At the DFT-r2SCAN level, a neutral Te-on-S antisite defect (next to 1 Sn and 2 Te) in a sheet of SnTeS4 (36-atom cell) (remark: doubtful) shows an electron affinity (EA) of 5.15 eV.
According to DFT-r2SCAN, a (10-10) slab of SnPbS2 [P-3m1] (11.9 Å film) has an electron affinity (EA) of 3.86 eV.
At the r2SCAN+rVV10 level, a sheet of PbGe2Br6 [C2/m] (3 layers) shows an electron affinity (EA) of 4.18 eV.
According to TPSS, a (110) slab of PdKCsH2 [I4mm] (12.0 Å film) has an electron affinity (EA) of 1.43 eV.
According to DFT-r2SCAN, a (11-20) slab of Al2In3P4Sb [R3m] (8.3 Å film) has an electron affinity (EA) of 3.94 eV.
At the DFT-PBEsol level, a (100) slab of Ba2HgAsBi [Cmc2_1] (7.2 Å film) shows an electron affinity (EA) of 2.85 eV.
According to DFT-HSE06, the (0001) surface of Mg3Bi2 [R-3c] (14.3 Å film) has an electron affinity (EA) of 4.54 eV.
At the DFT (LDA) level, a (010) slab of Sr4O3F2 [C2/m] (3.6 Å film) shows an electron affinity (EA) of 0.56 eV.
At the DFT (LDA) level, a (010) slab of ordered K0.5Na0.5C [Pnma] (5.4 Å film) shows an electron affinity (EA) of 1.17 eV.
According to DFT-r2SCAN, a (11-20) slab of LuFrS2 [P6_3/mmc] (4.0 Å film) has an electron affinity (EA) of 1.80 eV.
At the DFT-PBEsol level, a (100) slab of ZnSr2PAs [P2_1/m] (21.1 Å film) shows an electron affinity (EA) of 2.63 eV.
According to DFT (LDA), a (110) slab of GaRb4I5 [I4] (15.9 Å film) has an electron affinity (EA) of 1.36 eV.
At the DFT-r2SCAN level, a (10-10) slab of CdSr2O3 [P-3m1] (6.1 Å film) (remark: doubtful: the cells may differ in a second way, such as a distortion that only some of them made, so their differences needn't come from the stated change) shows an electron affinity (EA) of 2.55 eV.
According to HISS, a (11-20) slab of Zn2SrF6 [P-31m] (10.6 Å film) has an electron affinity (EA) of 2.46 eV.
According to DFT-r2SCAN, a (010) slab of ordered Cd0.2Hg0.8S [Cm] (6.2 Å film) has an electron affinity (EA) of 4.53 eV.
At the DFT-r2SCAN level, the (11-20) surface of NaLuSe2 [R-3m] (10.0 Å film) shows an electron affinity (EA) of 2.86 eV.
At the DFT-HSE06 level, the (100) surface of InGa2P2Sb [Imm2] (8.1 Å film) shows an electron affinity (EA) of 3.75 eV.
According to PBEsol+D3(BJ), the (100) surface of Pb2AuI7 [P-1] (4.3 Å film) has an electron affinity (EA) of 4.97 eV.
At the HISS level, the (100) surface of RbAgO2 [Cmcm] (4.6 Å film) shows an electron affinity (EA) of 1.48 eV.
At the DFT (LDA) level, a (11-20) slab of CuLaS2 [P3m1] (10.1 Å film) shows an electron affinity (EA) of 2.77 eV.
At the optB86b-vdW level, a sheet of RhPCl2 [P3m1] (2 layers) (remark: doubtful) shows an electron affinity (EA) of 5.81 eV.
At the DFT-r2SCAN level, a (110) slab of full-Heusler BiAuSr2 (11.1 Å film) shows an electron affinity (EA) of 2.78 eV.
At the r2SCAN+rVV10 level, a (110) slab of barium pyrovanadate (Ba2V2O7) [C2/m] (12.3 Å film) shows an electron affinity (EA) of 2.24 eV.
At the DFT-HSE06 level, a (11-20) slab of Zn2HgMgTe4 [P3m1] (11.0 Å film) shows an electron affinity (EA) of 3.51 eV.